Computed values

Li<sub>3</sub>Pa<sub>3</sub>VSe<sub>8</sub> (space group R-3m) | r2SCAN | nearest-neighbour V–Se distance: 2.71 Å | nearest-neighbour Li–Se distance: 2.79 Å | nearest-neighbour Pa–Se distance: 2.87 Å